Simulation summary

Within DFT (r2SCAN), tetragonal Ag1 Pt6 Sn1 (space group P4/mmm) is found to have an elastic tensor component C11 of 261 GPa, an elastic tensor component C12 of 197 GPa, an elastic tensor component C13 of 201 GPa, an elastic tensor component C33 of 263 GPa, an elastic tensor component C44 of 68.7 GPa and an elastic tensor component C66 of 58.6 GPa. tetragonal Ag4 Al1 Sc5 (space group P4/mmm) was studied in DFT (r2SCAN), where its elastic tensor component C11 equals 115 GPa, its elastic tensor component C12 equals 71.0 GPa, its elastic tensor component C13 equals 76.0 GPa, its elastic tensor component C33 equals 113 GPa, its elastic tensor component C44 equals 54.9 GPa and its elastic tensor component C66 equals 53.8 GPa. Within r2SCAN+U, monoclinic F6 Fe1 Mg1 Sn1 (space group C2) is found to have an elastic tensor component C44 of 26.4 GPa, an elastic tensor component C55 of 31.3 GPa, an elastic tensor component C66 of 24.6 GPa, an elastic tensor component C15 of -11.2 GPa, an elastic tensor component C25 of 6.0 GPa and an elastic tensor component C35 of -1.6 GPa. monoclinic Br6 Cs1 Sb1 (space group C2/m) was studied in r2SCAN+rVV10 (remark: elastically unstable), where its elastic tensor component C11 equals 20.7 GPa, its elastic tensor component C12 equals 6.4 GPa, its elastic tensor component C13 equals 12.8 GPa, its elastic tensor component C22 equals 26.7 GPa, its elastic tensor component C23 equals 3.6 GPa and its elastic tensor component C33 equals 21.7 GPa. orthorhombic Pd1 Sn3 Y4 (space group Pmm2) was studied in DFT (r2SCAN), where its elastic tensor component C44 equals 30.2 GPa, its elastic tensor component C55 equals 25.6 GPa and its elastic tensor component C66 equals 65.5 GPa. tetragonal Bi1 Cu2 Y2 (space group P4/mbm) was studied in DFT (r2SCAN), where its elastic tensor component C11 equals 130 GPa, its elastic tensor component C12 equals 51.3 GPa, its elastic tensor component C13 equals 48.9 GPa, its elastic tensor component C33 equals 123 GPa, its elastic tensor component C44 equals 40.6 GPa and its elastic tensor component C66 equals 37.5 GPa. Within DFT (r2SCAN), hexagonal Cu1 La3 S7 Si1 (space group P6_3) is found to have an elastic tensor component C11 of 116 GPa, an elastic tensor component C12 of 39.5 GPa, an elastic tensor component C13 of 45.9 GPa, an elastic tensor component C33 of 102 GPa and an elastic tensor component C44 of 34.9 GPa. Within DFT (r2SCAN), monoclinic Ba2 Ge2 Sr1 (space group C2/c) is found to have an elastic tensor component C11 of 50.1 GPa, an elastic tensor component C12 of 18.6 GPa, an elastic tensor component C13 of 12.0 GPa, an elastic tensor component C22 of 25.4 GPa, an elastic tensor component C23 of 24.2 GPa and an elastic tensor component C33 of 40.8 GPa. Within DFT (r2SCAN), monoclinic Fe1 Ge4 Ir2 (space group C2/m) is found to have an elastic tensor component C44 of 65.8 GPa, an elastic tensor component C55 of 66.2 GPa, an elastic tensor component C66 of 52.7 GPa, an elastic tensor component C15 of -19.5 GPa, an elastic tensor component C25 of -11.6 GPa and an elastic tensor component C35 of 17.3 GPa. Cu8ZnAl2 (space group P-1) was studied in DFT (r2SCAN), where its elastic tensor component C45 equals -21.5 GPa, its elastic tensor component C46 equals 10.9 GPa and its elastic tensor component C56 equals -15.0 GPa. C12H28Cs2MgN12O22 (space group P-1) was studied in r2SCAN+rVV10, where its elastic tensor component C24 equals 9.2 GPa, its elastic tensor component C25 equals -8.1 GPa, its elastic tensor component C26 equals 2.0 GPa, its elastic tensor component C34 equals 1.7 GPa, its elastic tensor component C35 equals -16.1 GPa and its elastic tensor component C36 equals -1.2 GPa. Within DFT (r2SCAN), Ti5MnCo4 (space group P4/mmm) is found to have an elastic tensor component C11 of 309 GPa, an elastic tensor component C12 of 96.5 GPa, an elastic tensor component C13 of 97.0 GPa, an elastic tensor component C33 of 298 GPa, an elastic tensor component C44 of 81.3 GPa and an elastic tensor component C66 of 82.0 GPa. tetragonal Ag4 Cu1 Sc5 (space group P4/mmm) was studied in DFT (r2SCAN), where its elastic tensor component C11 equals 122 GPa, its elastic tensor component C12 equals 72.7 GPa, its elastic tensor component C13 equals 75.3 GPa, its elastic tensor component C33 equals 122 GPa, its elastic tensor component C44 equals 49.2 GPa and its elastic tensor component C66 equals 45.6 GPa. Sc3Si5 (space group Fdd2) was studied in DFT (r2SCAN), where its elastic tensor component C11 equals 208 GPa, its elastic tensor component C12 equals 36.6 GPa, its elastic tensor component C13 equals 42.5 GPa, its elastic tensor component C22 equals 204 GPa, its elastic tensor component C23 equals 50.9 GPa and its elastic tensor component C33 equals 188 GPa. cubic Ag1 Cl6 Ir1 Rb2 (space group Fm-3m) was studied in r2SCAN+rVV10, where its elastic tensor component C11 equals 70.2 GPa, its elastic tensor component C12 equals 25.7 GPa and its elastic tensor component C44 equals 12.9 GPa. Within DFT (r2SCAN), monoclinic Cd1 K2 O6 Pt2 (space group C2/m) is found to have an elastic tensor component C44 of 27.4 GPa, an elastic tensor component C55 of 26.4 GPa, an elastic tensor component C66 of 56.5 GPa, an elastic tensor component C15 of -9.8 GPa, an elastic tensor component C25 of 15.8 GPa and an elastic tensor component C35 of 2.7 GPa. triclinic Mn2 O16 Ta4 Zn3 (space group P1) was studied in r2SCAN+U, where its elastic tensor component C44 equals 21.6 GPa, its elastic tensor component C55 equals 40.1 GPa, its elastic tensor component C66 equals 66.8 GPa, its elastic tensor component C14 equals 12.0 GPa, its elastic tensor component C15 equals 0.6 GPa and its elastic tensor component C16 equals -17.7 GPa. monoclinic Bi1 Se6 Sn3 (space group P2_1/m) was studied in r2SCAN+rVV10, where its elastic tensor component C44 equals 14.4 GPa, its elastic tensor component C55 equals 17.7 GPa, its elastic tensor component C66 equals 26.2 GPa, its elastic tensor component C15 equals 4.2 GPa, its elastic tensor component C25 equals 6.3 GPa and its elastic tensor component C35 equals -0.4 GPa. Within r2SCAN+rVV10, triclinic Cl4 Gd1 Na1 (space group P-1) is found to have an elastic tensor component C11 of 40.3 GPa, an elastic tensor component C12 of 17.7 GPa, an elastic tensor component C13 of 18.1 GPa, an elastic tensor component C22 of 49.0 GPa, an elastic tensor component C23 of 13.0 GPa and an elastic tensor component C33 of 50.4 GPa. Within DFT (r2SCAN), ScAuGa (space group P-6m2) is found to have an elastic tensor component C11 of 220 GPa, an elastic tensor component C12 of 112 GPa, an elastic tensor component C13 of 57.4 GPa, an elastic tensor component C33 of 148 GPa and an elastic tensor component C44 of 47.5 GPa. Mg2ZrO4 (space group C2/m) was studied in DFT (r2SCAN), where its elastic tensor component C46 equals 33.0 GPa. Within r2SCAN+U, Ca2CoNbO6 (space group P21/c) is found to have an elastic tensor component C11 of 318 GPa, an elastic tensor component C12 of 149 GPa, an elastic tensor component C13 of 112 GPa, an elastic tensor component C22 of 315 GPa, an elastic tensor component C23 of 106 GPa and an elastic tensor component C33 of 365 GPa. MoP4O12 (space group P-1) was studied in r2SCAN+U, where its elastic tensor component C11 equals 88.6 GPa, its elastic tensor component C12 equals 26.5 GPa, its elastic tensor component C13 equals 19.4 GPa, its elastic tensor component C22 equals 76.2 GPa, its elastic tensor component C23 equals 19.0 GPa and its elastic tensor component C33 equals 44.1 GPa. triclinic Ba2 Mg1 Mo4 O22 Se4 (space group P1) was studied in r2SCAN+U, where its elastic tensor component C24 equals -7.9 GPa, its elastic tensor component C25 equals -0.6 GPa, its elastic tensor component C26 equals -2.2 GPa, its elastic tensor component C34 equals -0.8 GPa, its elastic tensor component C35 equals 5.7 GPa and its elastic tensor component C36 equals -2.8 GPa. monoclinic Ag1 In5 S8 (space group C2) was studied in r2SCAN+rVV10, where its elastic tensor component C44 equals 22.5 GPa, its elastic tensor component C55 equals 7.8 GPa, its elastic tensor component C66 equals 24.2 GPa, its elastic tensor component C15 equals 0.7 GPa, its elastic tensor component C25 equals 0.2 GPa and its elastic tensor component C35 equals -0.6 GPa. Within DFT (r2SCAN), ZrCrP (space group Pnma) is found to have an elastic tensor component C11 of 290 GPa, an elastic tensor component C12 of 105 GPa, an elastic tensor component C13 of 59.6 GPa, an elastic tensor component C22 of 271 GPa, an elastic tensor component C23 of 87.3 GPa and an elastic tensor component C33 of 267 GPa. Within DFT (r2SCAN), tetragonal Ag4 Ni1 Sc5 (space group P4/mmm) is found to have an elastic tensor component C11 of 129 GPa, an elastic tensor component C12 of 71.4 GPa, an elastic tensor component C13 of 79.2 GPa, an elastic tensor component C33 of 123 GPa, an elastic tensor component C44 of 44.4 GPa and an elastic tensor component C66 of 39.0 GPa. orthorhombic Cl9 P1 Te1 (space group Ima2) was studied in r2SCAN+rVV10, where its elastic tensor component C44 equals 8.7 GPa, its elastic tensor component C55 equals 4.8 GPa and its elastic tensor component C66 equals 6.5 GPa. orthorhombic In1 Ir1 Sn2 (space group Cmcm) was studied in DFT (r2SCAN), where its elastic tensor component C11 equals 157 GPa, its elastic tensor component C12 equals 78.6 GPa, its elastic tensor component C13 equals 81.0 GPa, its elastic tensor component C22 equals 190 GPa, its elastic tensor component C23 equals 67.9 GPa and its elastic tensor component C33 equals 149 GPa. orthorhombic Ag1 Cu1 O4 P1 (space group Pbca) was studied in DFT (r2SCAN), where its elastic tensor component C44 equals 38.8 GPa, its elastic tensor component C55 equals 22.6 GPa and its elastic tensor component C66 equals 39.8 GPa. RbF4 (space group P1) was studied in DFT (r2SCAN), where its elastic tensor component C11 equals 21.1 GPa, its elastic tensor component C12 equals 11.0 GPa, its elastic tensor component C13 equals 12.9 GPa, its elastic tensor component C22 equals 23.0 GPa, its elastic tensor component C23 equals 11.2 GPa and its elastic tensor component C33 equals 22.1 GPa. monoclinic Au2 Bi1 Sb1 Sr1 (space group P2_1/m) was studied in r2SCAN+rVV10, where its elastic tensor component C44 equals 25.3 GPa, its elastic tensor component C55 equals 19.1 GPa, its elastic tensor component C66 equals 28.9 GPa, its elastic tensor component C15 equals 0.3 GPa, its elastic tensor component C25 equals -4.8 GPa and its elastic tensor component C35 equals 3.5 GPa.